{"compound": "tetragonal WPd7", "space_group": "I4/mmm", "method": "r2SCAN meta-GGA", "atomic volume [Å3/atom]": 14.9}
{"compound": "tetragonal CaZn6Si2", "space_group": "P4/mmm", "method": "r2SCAN meta-GGA", "interband ε_2 at 0.5 eV": 65, "interband ε_2 at 0.75 eV": 36, "interband ε_2 at 1 eV": 36, "interband ε_2 at 1.25 eV": 38, "interband ε_2 at 1.5 eV": 36, "interband ε_2 at 2 eV": 26}